When Sc4AlAs3Se3 [Pmm2] is calculated with DFT-r2SCAN, the theoretical band gap is 1.62 eV. When the (0 0 1) facet of monoclinic AuPtCa<sub>4</sub> [C2/c] (10.9 Å film) is calculated with DFT-HSE06, the theoretical band gap is 0.00 eV. We ran HSE12 on monoclinic ordered Pb<sub>2</sub>SnTe<sub>1.5</sub>Se<sub>1.5</sub> [C2/m] and found that its theoretical band gap is 0.58 eV. When the (001) surface of Mo2IrNiGe2 [P-4m2] (12.6 Å film) is calculated with HSEsol, the theoretical band gap is 0.00 eV.